DFT results

Within r2SCAN meta-GGA, the (101) face of cesium bisulfide (CsHS) (No. 87) (12.0 Å thick film) is found to have an ionization energy of 4.62 eV.

The (100) surface of HfTaGe (I4/mmm) (7.7 Å film) was studied in GGA-PBEsol, where its density of states within about 0.2 eV of the Fermi level equals 0.998 states/eV per atom.